DFT results

r2SCAN+rVV10 predicts that S substituting for Sc at the coincidence interface of Al3Sc(111) with two sheets of graphene (substituting on the most compressed Sc site, one solute atom per 0.87 nm², matched at 3:16 surface cells, rotated by 30°, graphene strained by 1.8% and 1.8%) (remark: not checked against measurements; an idealized interface, with no sites tried inside the graphene; the solute relaxes over 1 Å off that site) has a segregation energy from a substitutional site in bulk Al3Sc (negative if bound) of -0.92 eV.
rev-vdW-DF2 gives the band of the Hf-N stretch of N bonded to two C and Hf (mixed with the rock of CH3 bonded to N; one mode per cell) at the reacting site after the step O-Hf(C5H5)(NMe2)2* → O-HfH(C5H5)(NMe2)* + MeN=CH2 (earlier: HfCp(NMe2)3 binds at O-H and loses NMe2 as HNMe2) on Q³ α-cristobalite SiO2(101) surface (4.9 SiOH nm⁻²) (cell area 1.6 nm²) (remark: such values missed their lab check in r2SCAN+rVV10; the product may have lower forms) a harmonic wavenumber of 528 cm-1.
r2SCAN with semicore states predicts that an In atom (bonded to 6 O at 2.08 to 2.33 Å) in amorphous oxide of In and Ga in the atomic ratio 3:1 (no defects, quench #2) (remark: such values missed their lab check, which had only other elements; a learned potential made the glass) has a quadrupole coupling C_Q of ¹¹⁵In of 328 MHz.
PBE0-D3(BJ)//ωB97X-D3(BJ) gives gaseous Mo(CO)5(CNMe) (name: pentacarbonyl(methyl isocyanide)molybdenum) a vertical ionization energy of 7.81 eV.
r2SCAN ΔSCF gives the N–O complex (NC–OC) in C (space group #227) (charge -1, atom: O with 2 C at 1.37 Å, part of the defect) (remark: such values missed their lab check) a core-level O 1s binding-energy shift (relative to interstitial O at charge 0) of -1.30 eV, an initial-state part of the O 1s shift (relative to interstitial O at charge 0) of -0.74 eV and a final-state (screening) part of the O 1s shift (relative to interstitial O at charge 0) of -0.56 eV.
r2SCAN with semicore states gives a Zn atom (bonded to 4 O at 1.92 to 2.03 Å) in amorphous In-Ga-Zn-O (In:Ga:Zn = 3:1:2) (no defects, quench #2) (remark: such values missed their lab check; a learned potential made the glass) a quadrupole coupling C_Q of ⁶⁷Zn of -16.3 MHz.
r2SCAN ΔSCF gives an As substitutional on O (AsO) in m-ZrO2 (charge +1, on the O site with 3 Zr at 2.05 to 2.16 Å, atom: Zr with 6 O at 2.09 to 2.25 Å and 1 As at 2.54 Å, 2.4 Å from the defect) (remark: such values missed their lab check, which had only other elements; less sure, as charge may have moved towards the hole) a core-level Zr 3d binding-energy shift (relative to the perfect crystal) of -0.64 eV and a final-state (screening) part of the Zr 3d shift (relative to the perfect crystal) of -0.40 eV.
PBEsol + Boltzmann transport gives CsCl-type RuAl(110) with 8.0 F atoms/nm², randomly deposited and annealed (mean over 2 configurations, 101 Å² surface unit cell) (remark: the same calculation in r2SCAN missed its lab check on pure metals) a diffuseness 1 - p of electron scattering (share of drift momentum lost, 0 if specular) of 0.758, an added resistivity times thickness per surface of a thick film (averaged over current directions) of 8.24 μΩ cm nm, an added resistivity times thickness per surface of a thick film (current along [001]) of 4.30 μΩ cm nm and an added resistivity times thickness per surface of a thick film (current along [1-10]) of 12.19 μΩ cm nm.
transition-state theory on ωB97M-V//PBE0-D3(BJ) predicts that the gas-phase reaction AsH2(NHtBu) → AsH2(NH2) + Me2C=CH2 (remark: not checked against measurements) has a log10 of the high-pressure rate constant in s⁻¹ (200 °C) of -18.2, a log10 of the high-pressure rate constant in s⁻¹ (300 °C) of -12.7 and a log10 of the high-pressure rate constant in s⁻¹ (400 °C) of -8.7.
PBE0-D3(BJ) predicts that gaseous [MgEt2]2 has a dipole moment of 0.58 D, a HOMO energy of -6.05 eV, a computed HOMO-LUMO gap of 5.22 eV, a zero-point energy of 670.2 kJ/mol, a standard entropy at 298 K of 572 J/(mol K) and a harmonic wavenumber of the strongest infrared band of 556 cm-1.
rev-vdW-DF2//r2SCAN+rVV10 predicts that the reaction La* + 3 Cl* + Hacac(g) → La vacancy + LaCl2(acac)(g) + HCl(g) at a top La atom (originally bonded to 8 Cl) on LaCl3(10-10) (1.96 nm² cell) (remark: r2SCAN+rVV10 missed its lab check on which materials etch) has an overall reaction energy per atom removed of 3.90 eV.
HISS gives interstitial oxygen in amorphous InGaZnO4 (at a site where it rests at charge 0 as a peroxide ion, with O bonded to In at 2.24 Å, In at 2.25 Å, In at 2.30 Å, and O bonded to Ga at 2.09 Å, Ga at 2.32 Å) (remark: a learned potential made the glass; not checked against measurements, and a related check on crystals missed; one site in one model) a transition level below conduction band (0/-2) of 1.55 eV and a transition level above valence band (0/-2) of 1.70 eV.
ωB97X-D3(BJ) gives the gas-phase reaction CuI + CH3OH → Cu(CH3O) + HI a Cu-I distance (reacting bond in the first reactant) of 2.37 Å, a Cu-I Mayer bond order (reacting bond in the first reactant) of 1.04, a Hirshfeld charge on the Cu in the first reactant of 0.36 e, a H-O distance (reacting bond in the second reactant) of 0.96 Å and a H-O Mayer bond order (reacting bond in the second reactant) of 0.98.
scalar-relativistic PBE0 gives an isolated Ag⁰–Pt⁰ atom pair (head-on approach along the lowest potential curve found, at the stated c.m. energy) (remark: not checked against measurements; lacks spin-orbit coupling, which matters here) a distance of closest approach (at 1 eV) of 1.996 Å, a distance of closest approach (at 3 eV) of 1.899 Å, a distance of closest approach (at 10 eV) of 1.718 Å, a distance of closest approach (at 30 eV) of 1.500 Å and a distance of closest approach (at 100 eV) of 1.232 Å.
ωB97X-D3(BJ) gives gaseous MoOCl(NEtMe)⁻ (doublet, anion of: chloro(ethylmethylamido)oxomolybdenum) a Hirshfeld spin population on the Cl atom of 0.06 and a Hirshfeld spin population on the ethylmethylamido ligand of 0.07.
B3LYP-D4/C-PCM gives the aqueous cleavage of the Si-H bond of Si(OSiH3)3-H (a cluster model of silicon's native oxide) by HF with H3O⁺ (3 further explicit waters, etchant at 1 mol/L, its parts already together, associative path) (remark: this method missed its lab check) a Gibbs energy rise at 25 °C (between the two points that set ωB97M-V's barrier) of 111.3 kJ/mol.
HSE06 on r2SCAN+rVV10 geometries gives the tetragonal (P42/nmc) phase of Hf0.5Zr0.5O2 doped with Gd on 6.25% of cation sites, with 1.56% of the O sites vacant for charge compensation (epitaxially strained to the (111) plane of the polar phase at +2% biaxial strain, in its own lowest-energy orientation, single Hf15Zr15Gd2O63 SQS) (remark: not checked against measurements; the tetragonal cell is distorted, and is tetragonal only on average; 4f levels left out) a computed band gap (counting any defect levels) of 5.55 eV.
a mean-field microkinetic model on rev-vdW-DF2 (worse than guessing on published processes) predicts that thermal atomic layer deposition of NiSi from NiCl2, followed by Si2Cl6 and then H2, on the mixed Ni/Si-terminated NiSi(111) surface (doses: 10 Pa for 2 s then 100 Pa for 10 s then 100 Pa for 10 s, with 5 s purges) (remark: this model missed its lab check; growth from the precursor alone may be false; unlimited, CVD-like growth from an endless supply of gas, off the film's composition) has a net Ni growth per cycle (400 °C) of 18 atoms/nm² and a net Si growth per cycle (400 °C) of 1.5 atoms/nm².
r2SCAN-D4/SMD//B3LYP-D4 predicts that the Si-N cleavage reaction in silicon nitride wet etching by aqueous HF2⁻ (model cluster Si(NH2)3-NHSi(NH2)3) (associative pathway, 3 additional explicit waters, etchant concentration 1 mol/L) (remark: this method missed its lab check; the change with temperature is unreliable; probably overstates the barrier, as another protonated group would leave first; ωB97M-V's Si-N barriers are far below those from measured etch rates) has a log10 of the Eyring rate per bond in s⁻¹ (80 °C, 1 mol/L of etchant) of 5.8.
r2SCAN+rVV10 gives K adatom on free-standing graphene with a divacancy having 4 edge C atoms substituted by N (remark: not checked against measurements) a barrier to pass through the sheet from where it lands of 4.33 eV.
RPBE//r2SCAN+rVV10 gives the reaction NH3(g) → N(surface) + 3/2 H2(g) on molybdenum (100) surface, bare before adsorption, with 5.1 × 10¹⁴ N atoms/cm² adsorbed (0.79 nm² surface cell) (remark: r2SCAN+rVV10 missed its lab check; r2SCAN+rVV10's magnetism here may be an artefact) a mean reaction energy (from zero up to this coverage) of -1.33 eV.
r2SCAN with HSE06 band edges gives a Sb substitutional on Se (SbSe) in ZnSe (using elemental reference phases for the atomic chemical potentials) (remark: not checked against measurements) a formation energy with Fermi level in mid gap of 2.65 eV and a most stable charge with Fermi level in mid gap of -1 e.
r2SCAN meta-GGA predicts that a Ga atom (neighbours O at 1.84, 1.89, 1.90 and 1.90 Å; nearest metal Ga at 3.18 Å; 4.49 Å from the defect) at an O vacancy (charge +1; the missing O was bonded to 4 Ga; nearest metals Ga at 1.8 Å, Ga at 2.2 Å, Ga at 2.2 Å, Ga at 2.3 Å and Ga at 3.4 Å) in glassy Ga2O3 (remark: not checked against measurements; a learned potential made the glass; this method's Ga and In couplings were 30 to 70% too small in two measured radicals; the isotropic part lacks core polarization; this form is never the stable one in HSE06) has an isotropic ⁶⁹Ga hyperfine coupling of 37.8 MHz, a principal ⁶⁹Ga hyperfine value (smallest in size) of 36.1 MHz, a principal ⁶⁹Ga hyperfine value (middle in size) of 36.7 MHz and a principal ⁶⁹Ga hyperfine value (largest in size) of 40.6 MHz.
scalar-relativistic ωB97M-V gives an isolated Kr⁰–I⁰ atom pair (head-on approach along the lowest potential curve found, at the stated c.m. energy) (remark: not checked against measurements) a distance of closest approach (at 1000 eV) of 0.693 Å and a distance of closest approach (at 3000 eV) of 0.4855 Å.